DFT results

## N diffusion into the Si-terminated (112) surface of tetragonal MoSi2, N coverage 4.8 nm⁻² (4 per cell), least strongly bound atom, lowest-energy adsorption site → lowest-energy subsurface site (depth ≤ 2.15 Å), others stay on the surface
r²SCAN+rVV10 on rescaled rev-vdW-DF2 geometries results
remark: not checked against measurements
overall activation energy (no ZPE): 2.17 eV

## AlH3(N(CH3)3) adsorbed on Al/Sc-terminated Al3Sc(111) precovered with 16.4 Al per nm², 1.16 nm² surface supercell
optB88-vdW//rev-vdW-DF2 results
remark: the same calculation in rev-vdW-DF2 missed its lab check on clean surfaces; the surface itself rearranges
adsorption energy (negative values indicate binding): -1.31 eV

## clean W(110) surface, tetrakis(dimethylamido)hafnium adsorbed on a full inhibitor layer of (diethylamino)trimethylsilane (bound by SiMe3(NEt2) → SiC7H18N* + ½ H2; 2.0 per nm²), less one molecule per cell,, 1.48 nm² surface unit cell
r²SCAN+rVV10 results
shortest distance from the molecule's Hf to the surface's W: 3.21 Å
shortest distance from the molecule's N to the surface's W: 2.23 Å
height of the precursor's Hf relative to the undisturbed layer's topmost non-H atom: -1.6 Å
adsorbate net charge from Bader analysis: -0.29 e

## an interstitial O2 molecule in amorphous In-Ga-Zn oxide (In:Ga:Zn = 1:3:2), at a site beside a void where it rests at charge 0 as a triplet O2 molecule, with O bonded to no metal, and O bonded to no metal
HISS results
remark: a learned potential made the glass; not checked against measurements, and a related check on crystals missed; one site in one model
U_eff: 0.10 eV

## Rh in No. 225, large single-layer 2D island on the (111) terrace, unreconstructed surface, 2D Wulff shape, T = 0 K, steps included: close-packed A-type (square microfacet), close-packed B-type (triangular microfacet), open along [11-2]
LDA on rescaled PBEsol geometries results
remark: the same calculation in r2SCAN+rVV10 missed its lab check
island aspect ratio (maximum width/minimum width): 1.15
fraction of the island perimeter made up of A steps: 44 %
fraction of the island perimeter occupied by B steps: 55 %
open [11-2] step share of the island perimeter: 1 %

## Gd/Nb co-doped tetragonal ZrO2 (P42/nmc) with 3.12% Gd and 3.12% Nb on the cation sites, relaxed lattice parameters and positions (zero stress), one Zr30GdNbO64 SQS, no configurational averaging
HSE06 on r²SCAN+rVV10 geometries results
remark: not checked against measurements; 4f levels left out
top of the occupied states relative to that of the polar Pca2_1 phase, anion-aligned: -0.18 eV
anion-aligned conduction band edge, with the polar Pca21 phase's conduction band edge as zero: 0.14 eV

## bixbyite In2O3 in No. 206, Vac(In)-Ga(In) complex, charge 0, spin 1/2, on the In site with 6 O at a mean 2.19 Å and the In site with 6 O at a mean 2.19 Å, about C1 symmetry, nucleus: In with 6 O at 2.13 to 2.45 Å, 2.45 Å from the atom with the most spin
HSE results
remark: the isotropic part lacks core polarization
A(¹¹⁵In) principal value (smallest in magnitude): -30.8 MHz
intermediate-magnitude principal value of the ¹¹⁵In hyperfine tensor: -32.3 MHz
¹¹⁵In hyperfine A-tensor eigenvalue with the largest absolute value: -32.9 MHz

## low-density amorphous InGaZnO4 (5.24 g/cm³), O atom (bonded to 1 In and 2 Ga; 3.15 Å from the defect) at interstitial H (charge +1; as a hydroxyl; nearest metals Ga at 2.4 Å, Zn at 2.4 Å, In at 3.1 Å, Ga at 3.3 Å and Ga at 3.3 Å)
HSE06 on r²SCAN geometries results
remark: such values missed their lab check; a learned potential made the glass
C_Q(¹⁷O): 5.54 MHz

## antiperovskite BPbSc3, r²SCAN geometry
r²SCAN + Boltzmann transport with a constant mean free path results
remark: this method missed its lab check; the mean Hall coefficient's sign depends on the scattering that is assumed; the bands' parts of the mean Hall coefficient nearly cancel, so unequal scattering could change even its sign
normal Hall coefficient at 295 K (low field, negative for n-type conduction): 1.25 ×10⁻¹⁰ m³/C

## amorphous Si3N4 with 4.3×10¹⁴ cm⁻² NH2 and 4.3×10¹⁴ cm⁻² NH, reaction N-H* + TiI4 → N-TiI3* + HI, 1.16 nm² surface unit cell
HSE06-D3(BJ)//r²SCAN+rVV10 results
remark: not checked against measurements; its edge-sharing tetrahedra may be unusually reactive; one patch of a glass that a learned potential made; other bonds change too; the adsorbed by-product has given its proton to another atom; the slab has a lower form
reaction energy to the adsorbed products, relative to the separated reactants: -2.11 eV
desorption energy E_des of the gas-phase product: 1.16 eV

## gaseous ZnMe(OEt), name: ethoxo(methyl)zinc
B2GP-PLYP-D3(BJ)//ωB97X-D3(BJ) results
remark: not checked against measurements
vertical ionization energy: 9.39 eV
adiabatic ionization energy: 9.00 eV

## gas-phase oxidative addition of CH4 to Rh(acac) giving RhH(acac)(CH3), acac: acetylacetonate
ωB97M-V//ωB97X-D3(BJ) results
remark: this method missed its lab check on activation energies; a ground state's spin is unsure
activation enthalpy at 298 K relative to the separated reactants on the singlet surface: -10.9 kJ/mol

## LiLuSn in P63mc, r2SCAN structure
PBEsol + Boltzmann transport with a constant mean free path results
remark: the same calculation in r2SCAN missed its lab check; a component's sign depends on the scattering that is assumed
ordinary low-field Hall coefficient RH for B ∥ a at 295 K (negative for electrons): -1.14 ×10⁻¹⁰ m³/C
RH (ordinary, B → 0, B ∥ c, T = 295 K, negative if electron-like): 4.75 ×10⁻¹⁰ m³/C
directional mean of the ordinary Hall coefficient for ωcτ ≪ 1 at 295 K (RH < 0 for electrons): 0.820 ×10⁻¹⁰ m³/C

## Gd-doped wurtzite AlN with Gd on 16.7% of cation sites, (0001) film, -2% biaxial strain, one Al40Gd8N48 SQS
r²SCAN+rVV10 results
mean qB(Al): 2.49 e
mean qB(Gd): 1.86 e
mean qB(N): -2.39 e

## non-crystalline In–Ga–Zn oxide with [In]:[Ga]:[Zn] = 1:2:1, H atom (neighbours In at 1.78 Å (which has 4 O); nearest O at 2.58 and 2.73 Å) at interstitial H (charge -1; as H on metal; nearest metals In at 1.8 Å, In at 2.6 Å, In at 3.2 Å, In at 3.4 Å and Ga at 3.4 Å)
r²SCAN results
remark: such values missed their lab check, which had only other elements; a learned potential made the glass; usually not the lowest form at this charge
²H NMR quadrupolar coupling parameter C_Q: 0.048 MHz
EFG asymmetry parameter η: 0.10

## La-substituted Al0.83Sc0.17N in the rocksalt structure (La cation-site fraction 8.33%), relaxed lattice parameters and positions (zero stress), one Al36Sc8La4N48 SQS, no configurational averaging
HSE06 on r²SCAN+rVV10 geometries results
remark: this method missed its lab check
calculated band gap (counting any defect levels): 2.52 eV